Computed values

the gas-phase dissociative ionization e⁻ + ZrCpH2 → ZrCpH⁺ + H + 2 e⁻ by B2GP-PLYP-D3(BJ)//ωB97X-D3(BJ) (remark: not checked against measurements) → thermochemical onset at 0 K 8.89 eV
H atom loss from gaseous TeH(SiH3) to form Te(SiH3) by r2SCAN-D4//ωB97X-D3(BJ) (remark: not checked against measurements) → bond dissociation energy D_0 2.67 eV
short-circuited metal-ferroelectric-metal stack of orthorhombic Pca2_1 HfO2(001) with NiO2-terminated LaNiO3(001) on both sides, 8 cation planes thick, cubic perovskite LaNiO3 strained to fit the film, abrupt single-domain model, polarization counted from cubic fluorite, planes counted from the interface that the polarization points away from by r2SCAN+rVV10 (remark: not checked against measurements; the electrode is strained by up to 6.6%; an electrode reconstructed) → average cation Bader charge in cation layer 1 2.65 e, average cation Bader charge in cation layer 2 2.66 e, average cation Bader charge in cation layer 3 2.66 e, average cation Bader charge in cation layer 4 2.66 e, average cation Bader charge in cation layer 5 2.66 e, average cation Bader charge in cation layer 6 2.66 e
TiN(111), with a full layer of O in the places of the next N, and H on one O in three, reaction O-H* + SiMe3(NMe2) → O-SiMe3* + HNMe2 (first ligand exchange), lateral cell area of 0.93 nm² by r2SCAN+rVV10 (remark: the saddle covers only a later part of the step) → Bader partial charge of the reacting hydrogen atom at the transition state 0.45 e, Bader partial charge of the reacting silicon atom at the transition state 2.96 e, Bader partial charge of the reacting nitrogen atom at the transition state -1.22 e
isolated Cl⁰–Zr⁰ atom pair, lowest of the calculated electronic states by scalar-relativistic r2SCAN → excitation energy from the lowest to the next electron configuration found at 0.25 Å 0.06 eV, excitation energy from the lowest to the next electron configuration found at 0.3 Å 0.08 eV, excitation energy from the lowest to the next electron configuration found at 0.35 Å 0.01 eV, excitation energy from the lowest to the next electron configuration found at 0.6 Å 0.78 eV, excitation energy from the lowest to the next electron configuration found at 0.7 Å 0.15 eV, excitation energy from the lowest to the next electron configuration found at 0.8 Å 0.54 eV
ScAl7N8 (Cm), Zn on Al's site, an ordered alloy, on the 2a site with 4 N neighbours at a mean 1.91 Å by HSE06 (remark: not checked against measurements) → emission FWHM at room temperature for electron capture in charge state 0 0.53 eV
AlN(10-10) surface with each top-layer Al capped by one NH2 and each top-layer N by one H, band of the bend of NH bonded to three Al (the 3rd highest in wavenumber of 3 such; 2 modes per cell) at the reacting site after the step N-H* + HfCl4 → N-HfCl3* + HCl, A_cell = 0.9 nm² by PBEsol (remark: not checked against measurements; the product may have lower forms; rough, from few k-points) → total in-plane IR intensity per cell (both components added) 360 km/mol
isolated As⁰–Tl⁰ atom pair, most stable electronic state found, E = 0 for the dissociated atoms by scalar-relativistic r2SCAN (remark: not checked against measurements) → interaction energy at a separation of 0.35 Å 9198.9 eV, interaction energy at a separation of 0.4 Å 6346.4 eV, interaction energy at a separation of 0.45 Å 4486.7 eV, interaction energy at a separation of 0.5 Å 3200.2 eV, interaction energy at a separation of 0.6 Å 1697.4 eV, interaction energy at a separation of 0.7 Å 973.7 eV
gas-phase reaction BiEt3 + H2O → BiEt2(OH) + C2H6 by transition-state theory on CCSD(T)//PBE0-D3(BJ) (remark: not checked against measurements; the barrier from the reactants' complex may be much higher) → log10 of the reaction frequency per molecule (s⁻¹) in 100 Pa of co-reactant at 200 °C -16.0, log10 of the reaction frequency per molecule (s⁻¹) in 100 Pa of co-reactant at 300 °C -12.7, log10 of the reaction frequency per molecule (s⁻¹) in 100 Pa of co-reactant at 400 °C -10.3
gas-phase dissociation Zr(allyl)Cl3 → ZrCl3 + allyl by ωB97M-V//ωB97X-D3(BJ) (remark: not checked against measurements) → bond dissociation energy D_0 2.73 eV
CsCl-type OsAl(110) roughened by a half-monolayer strip of its own atoms between two straight steps, steps spaced roughly 12.7 Å apart, supercell area A = 76 Å² by r2SCAN + Boltzmann transport (remark: this method missed its lab check on pure metals; the bare face reconstructs in a wider cell) → diffuse scattering fraction 1 - p (0 for specular scattering) 0.704, Δρ·d per surface, thick-film limit, averaged over current directions 7.70 μΩ cm nm, size-effect resistivity increase × thickness for one surface (thick film, J ∥ [001], J ∥ steps) 1.80 μΩ cm nm, surface-scattering resistivity × thickness per surface of a thick film, for transport across the steps along [1-10] 13.64 μΩ cm nm
gas-phase reaction HfCl3(SMe) → HfCl3 + SMe by CCSD(T)//PBE0-D3(BJ) (remark: not checked against measurements) → DH_298 (bond dissociation enthalpy) 371.2 kJ/mol
non-crystalline InGaZnO4, O atom (bonded to 1 In, 2 Ga and 1 Zn; 3.50 Å from the defect) at interstitial H (charge +1; as a hydroxyl; nearest metals In at 2.5 Å, In at 2.7 Å, Ga at 2.7 Å, Ga at 2.9 Å and In at 3.1 Å) by r2SCAN (remark: not checked against measurements; a learned potential made the glass; without the cell's charged background, about 0.2 eV higher per unit of positive charge; with the core hole its sign may differ) → initial-state oxygen 1s core-electron binding energy minus its mean value in the film without defects 0.47 eV, initial-state chemical shift of the O 1s XPS binding energy from the same atom's defect-free value -0.01 eV
the gas-phase dissociative ionization e⁻ + CFClBr2 → CFClBr + Br⁺ + 2 e⁻ by B2GP-PLYP-D3(BJ)//ωB97X-D3(BJ) (remark: this method's mean absolute error is over its lab check's limit) → thermochemical onset at 0 K 14.12 eV
diamond-cubic germanium (Fd-3m), Hf_Ge center, neutral charge state, relaxed off-site Hf, interstitial-vacancy-like configuration by HSE06 (remark: rough, as its electronic state depends on the k-points) → Hf–Ge distance for the 3 nearest Ge atoms among the neighbors of Hf and of its initial site 2.64 Å, k_stretch(Hf–Ge) for the 3 nearest Ge neighbouring Hf or its starting site 6.6 eV/Å², distance r(Hf–Ge) to the 4th–6th closest Ge (counting the neighbours of Hf and those of its starting position) 2.68 Å, Hf–Ge stretching force constant for the 4th to 6th nearest Ge among the neighbors of Hf and of its initial site 5.5 eV/Å², distance r(Hf–Ge) to the 7th–9th closest Ge (counting the neighbours of Hf and those of its starting position) 3.04 Å, Hf–Ge stretching force constant for the 7th to 9th nearest Ge among the neighbors of Hf and of its initial site 1.8 eV/Å²
molybdenum monophosphide (P-6m2), unsupported Ø 0.95 nm nanowire with [2-1-10] axial orientation, made, 16 atoms per unit cell, composition Mo8P8 by r2SCAN (remark: this method missed its lab check on elements' work functions; magnetic here, unlike the bulk, perhaps spuriously) → work function 4.52 eV